We ran HSE06 (partly with r2SCAN force constants) + T-matrix and Boltzmann transport on Fe_i in Si (neutral charge state, spin moment 2 μB, defect density 1×10²⁰ cm⁻³) (remark: the same calculation in r2SCAN missed its lab check; leaves out scattering by the defect's spin or reorientation; from a small supercell, whose images affect the defect strongly) and found that its lattice thermal conductivity at 300 K (with only the defect's force-constant change, as if it had no mass) is 147 W/(m K). When Sn_Ga in gallium antimonide GaSb (q = +1, without phonon-carrier scattering) is calculated with r2SCAN + T-matrix and Boltzmann transport (remark: this method missed its lab check on dopants that give free carriers; the defect's scattering is probably a little low), the lattice thermal conductivity at 300 K (1e17 defects/cm³) is 36.2 W/(m K), the lattice thermal conductivity at 300 K (1e18 defects/cm³) is 36.1 W/(m K), the lattice thermal conductivity at 300 K (1e19 defects/cm³) is 35.2 W/(m K), the lattice thermal conductivity at 300 K (1e20 defects/cm³) is 29.0 W/(m K) and the lattice thermal conductivity at 300 K (1e21 defects/cm³) is 15.3 W/(m K). When La_Al in α-Al2O3 (R-3c) (neutral, La relaxed off-center, directionally averaged) is calculated with r2SCAN + T-matrix and Boltzmann transport (remark: this method missed its lab check; may not be converged in the phonon mesh), the lattice thermal conductivity at 300 K (1e17 defects/cm³) is 39.5 W/(m K), the lattice thermal conductivity at 300 K (1e18 defects/cm³) is 39.2 W/(m K), the lattice thermal conductivity at 300 K (1e19 defects/cm³) is 36.6 W/(m K), the lattice thermal conductivity at 300 K (1e20 defects/cm³) is 26.2 W/(m K) and the lattice thermal conductivity at 300 K (1e21 defects/cm³) is 11.5 W/(m K). When Cr on Ge's site in zinc-blende GeSi (F-43m) (ordered model, neutral, 2 unpaired electrons) is calculated with HSE06 (partly with r2SCAN force constants) + T-matrix and Boltzmann transport (remark: the same calculation in r2SCAN missed its lab check; leaves out scattering by the defect's spin or reorientation; from a small supercell, whose images affect the defect strongly; the real, disordered material conducts heat much less well), the lattice thermal conductivity at 300 K (1e17 defects/cm³) is 132 W/(m K), the lattice thermal conductivity at 300 K (1e18 defects/cm³) is 128 W/(m K), the lattice thermal conductivity at 300 K (1e19 defects/cm³) is 104 W/(m K), the lattice thermal conductivity at 300 K (1e20 defects/cm³) is 53.4 W/(m K) and the lattice thermal conductivity at 300 K (1e21 defects/cm³) is 19.5 W/(m K). We ran r2SCAN + T-matrix and Boltzmann transport on Se_C in C (Fd-3m) (charge state +2, free-carrier scattering neglected, defect concentration 1 × 10²⁰ cm⁻³) (remark: this method missed its lab check on dopants that give free carriers) and found that its lattice thermal conductivity at 300 K (with only the defect's mass change) is 587 W/(m K) and its lattice thermal conductivity at 300 K (with only the defect's force-constant change) is 1290 W/(m K). When H_O in zinc indium gallium oxide ZnInGaO4 (R3m) (orientationally averaged, ordered configuration, Ga1Zn3-coordinated O site, defect charge +1, 1×10²⁰ defects per cm³, scattering by free carriers not included) is calculated with r2SCAN + T-matrix and Boltzmann transport (remark: this method missed its lab check on dopants that give free carriers; the defect's scattering is probably a little low; the real, disordered material conducts heat much less well), the lattice thermal conductivity at 300 K (free paths limited by boundaries to 20 nm) is 4.94 W/(m K), the lattice thermal conductivity at 300 K (free paths limited by boundaries to 100 nm) is 8.22 W/(m K) and the lattice thermal conductivity at 300 K (free paths limited by boundaries to 1000 nm) is 13.9 W/(m K). We ran HSE06 (partly with r2SCAN force constants) + T-matrix and Boltzmann transport on Ta_Si in 4H-SiC (4H polytype, quasicubic silicon site, +1 charge state, without phonon-electron scattering, orientational average) (remark: the same calculation in r2SCAN missed its lab check on dopants that give free carriers; the defect's scattering is probably a little low; from a small supercell, whose images affect the defect strongly) and found that its lattice thermal conductivity at 300 K (1e17 defects/cm³) is 462 W/(m K), its lattice thermal conductivity at 300 K (1e18 defects/cm³) is 416 W/(m K), its lattice thermal conductivity at 300 K (1e19 defects/cm³) is 302 W/(m K) and its lattice thermal conductivity at 300 K (1e20 defects/cm³) is 138 W/(m K). We ran PBEsol (partly with r2SCAN force constants) + T-matrix and Boltzmann transport on Zn_i in gallium arsenide GaAs (charge state +2, free-carrier scattering neglected, defect concentration 1 × 10²⁰ cm⁻³) (remark: the same calculation in r2SCAN missed its lab check on dopants that give free carriers; the defect's scattering is probably a little low) and found that its lattice thermal conductivity at 300 K (free paths limited by boundaries to 20 nm) is 4.58 W/(m K), its lattice thermal conductivity at 300 K (free paths limited by boundaries to 100 nm) is 8.40 W/(m K) and its lattice thermal conductivity at 300 K (free paths limited by boundaries to 1000 nm) is 14.3 W/(m K). When Al_Ga in gallium nitride GaN (charge state 0, orientational average) is calculated with r2SCAN + T-matrix and Boltzmann transport (remark: this method missed its lab check), the lattice thermal conductivity at 300 K (1e17 defects/cm³) is 240 W/(m K), the lattice thermal conductivity at 300 K (1e18 defects/cm³) is 239 W/(m K), the lattice thermal conductivity at 300 K (1e19 defects/cm³) is 226 W/(m K), the lattice thermal conductivity at 300 K (1e20 defects/cm³) is 173 W/(m K) and the lattice thermal conductivity at 300 K (1e21 defects/cm³) is 91.4 W/(m K). When Au on Ga's site in β-Ga2O3 (C2/m) (octahedral Ga site, charge +2, no free-carrier scattering, 1e20 defects/cm³, averaged over directions) is calculated with r2SCAN + T-matrix and Boltzmann transport (remark: this method missed its lab check on dopants that give free carriers; the defect's scattering is probably a little low), the lattice thermal conductivity at 300 K (free paths limited by boundaries to 20 nm) is 5.41 W/(m K), the lattice thermal conductivity at 300 K (free paths limited by boundaries to 100 nm) is 8.52 W/(m K) and the lattice thermal conductivity at 300 K (free paths limited by boundaries to 1000 nm) is 12.8 W/(m K). We ran HSE06 (partly with r2SCAN force constants) + T-matrix and Boltzmann transport on Au_Ge in Ge (q = -1, without phonon-carrier scattering) (remark: the same calculation in r2SCAN missed its lab check on dopants that give free carriers; rough, as its electronic state depends on the k-points; the force constants are rough) and found that its lattice thermal conductivity at 300 K (1e17 defects/cm³) is 66.0 W/(m K), its lattice thermal conductivity at 300 K (1e18 defects/cm³) is 62.3 W/(m K), its lattice thermal conductivity at 300 K (1e19 defects/cm³) is 47.8 W/(m K) and its lattice thermal conductivity at 300 K (1e20 defects/cm³) is 23.5 W/(m K). When Ta on Sn's site in rutile SnO2 (P42/mnm) (charge +1, no free-carrier scattering, averaged over directions) is calculated with r2SCAN + T-matrix and Boltzmann transport (remark: this method missed its lab check on dopants that give free carriers; the defect's scattering is probably a little low), the lattice thermal conductivity at 300 K (1e17 defects/cm³) is 47.1 W/(m K), the lattice thermal conductivity at 300 K (1e18 defects/cm³) is 47.0 W/(m K), the lattice thermal conductivity at 300 K (1e19 defects/cm³) is 45.5 W/(m K), the lattice thermal conductivity at 300 K (1e20 defects/cm³) is 37.1 W/(m K) and the lattice thermal conductivity at 300 K (1e21 defects/cm³) is 20.1 W/(m K). We ran HSE06 (partly with r2SCAN force constants) + T-matrix and Boltzmann transport on C_Zr in monoclinic ZrO2 (neutral, C relaxed off the site, like an interstitial beside a vacancy, 1e20 defects/cm³, axes a < b < c) (remark: the same calculation in r2SCAN missed its lab check; the host's anharmonic force constants fit less well than usual) and found that its lattice thermal conductivity at 300 K (along a) is 8.28 W/(m K), its lattice thermal conductivity at 300 K (along b) is 9.56 W/(m K) and its lattice thermal conductivity at 300 K (perpendicular to a and b) is 7.41 W/(m K). We ran HSE06 (partly with r2SCAN force constants) + T-matrix and Boltzmann transport on Fe on Al's site in wurtzite AlN (P63mc) (charge +1, 4 unpaired electrons, no free-carrier scattering, 1e20 defects/cm³) (remark: the same calculation in r2SCAN missed its lab check on dopants that give free carriers; the defect's scattering is probably a little low; leaves out scattering by the defect's spin or reorientation) and found that its lattice thermal conductivity at 300 K (perpendicular to c) is 162 W/(m K) and its lattice thermal conductivity at 300 K (along c) is 158 W/(m K). When As_i in c-BN (charge state +3, free-carrier scattering neglected, defect concentration 1 × 10²⁰ cm⁻³) is calculated with HSE06 (partly with r2SCAN force constants) + T-matrix and Boltzmann transport (remark: the same calculation in r2SCAN missed its lab check on dopants that give free carriers; the defect's scattering is probably a little low), the lattice thermal conductivity at 300 K (free paths limited by boundaries to 20 nm) is 46.5 W/(m K), the lattice thermal conductivity at 300 K (free paths limited by boundaries to 100 nm) is 89.5 W/(m K) and the lattice thermal conductivity at 300 K (free paths limited by boundaries to 1000 nm) is 136 W/(m K). We ran r2SCAN + T-matrix and Boltzmann transport on P on N's site in wurtzite InN (P63mc) (neutral, 1e20 defects/cm³) (remark: this method missed its lab check) and found that its lattice thermal conductivity at 300 K (perpendicular to c) is 68.1 W/(m K) and its lattice thermal conductivity at 300 K (along c) is 73.0 W/(m K). When Co on In's site in zinc-blende InP (F-43m) (charge -1, 3 unpaired electrons, no free-carrier scattering) is calculated with PBEsol (partly with r2SCAN force constants) + T-matrix and Boltzmann transport (remark: the same calculation in r2SCAN missed its lab check on dopants that give free carriers; the defect's scattering is probably a little low; leaves out scattering by the defect's spin or reorientation), the lattice thermal conductivity at 300 K (1e17 defects/cm³) is 51.1 W/(m K), the lattice thermal conductivity at 300 K (1e18 defects/cm³) is 50.5 W/(m K), the lattice thermal conductivity at 300 K (1e19 defects/cm³) is 45.8 W/(m K), the lattice thermal conductivity at 300 K (1e20 defects/cm³) is 28.6 W/(m K) and the lattice thermal conductivity at 300 K (1e21 defects/cm³) is 12.8 W/(m K). When Zn on In's site in bixbyite In2O3 (Ia-3) (C2-symmetric In site, charge -1, no free-carrier scattering, 1e20 defects/cm³) is calculated with PBEsol (partly with r2SCAN force constants) + T-matrix and Boltzmann transport (remark: the same calculation in r2SCAN missed its lab check on dopants that give free carriers), the lattice thermal conductivity at 300 K (with only the defect's mass change) is 12.6 W/(m K). When W_Al in aluminum arsenide AlAs (1 × 10^20 defects per cm^3, each with charge +1 and 2 unpaired electrons, no phonon scattering by free carriers) is calculated with HSE06 (partly with r2SCAN force constants) + T-matrix and Boltzmann transport (remark: the same calculation in r2SCAN missed its lab check on dopants that give free carriers; the defect's scattering is probably a little low; leaves out scattering by the defect's spin or reorientation), the lattice thermal conductivity at 300 K (free paths limited by boundaries to 20 nm) is 6.92 W/(m K), the lattice thermal conductivity at 300 K (free paths limited by boundaries to 100 nm) is 13.6 W/(m K) and the lattice thermal conductivity at 300 K (free paths limited by boundaries to 1000 nm) is 21.1 W/(m K). We ran HSE06 (partly with r2SCAN force constants) + T-matrix and Boltzmann transport on Er_Si in beta-Si3N4 (charge state -1, free-carrier scattering neglected, directionally averaged) (remark: the same calculation in r2SCAN missed its lab check on dopants that give free carriers; the defect's scattering is probably a little low; rough, as it's largely extrapolated to long waves; this method makes the pure crystal's conductivity far too high) and found that its lattice thermal conductivity at 300 K (1e21 defects/cm³) is 14.0 W/(m K). We ran PBEsol (partly with r2SCAN force constants) + T-matrix and Boltzmann transport on Bi on Mg's site in MgO (Fm-3m) (charge +1, no free-carrier scattering, 1e20 defects/cm³) (remark: the same calculation in r2SCAN missed its lab check on dopants that give free carriers) and found that its lattice thermal conductivity at 300 K (with only the defect's mass change) is 41.6 W/(m K). We ran PBEsol (partly with r2SCAN force constants) + T-matrix and Boltzmann transport on Sc_Hf in baddeleyite-type HfO2 (charge state -1, free-carrier scattering neglected, defect concentration 1 × 10²⁰ cm⁻³, directionally averaged) (remark: the same calculation in r2SCAN missed its lab check on dopants that give free carriers; the host's anharmonic force constants fit less well than usual) and found that its lattice thermal conductivity at 300 K (with only the defect's mass change) is 12.4 W/(m K). We ran HSE06 (partly with r2SCAN force constants) + T-matrix and Boltzmann transport on Be_In in indium arsenide InAs (charge state -1, free-carrier scattering neglected, defect concentration 1 × 10²⁰ cm⁻³) (remark: the same calculation in r2SCAN missed its lab check on dopants that give free carriers; the defect's scattering is probably a little low) and found that its lattice thermal conductivity at 300 K (with only the defect's force-constant change) is 22.5 W/(m K).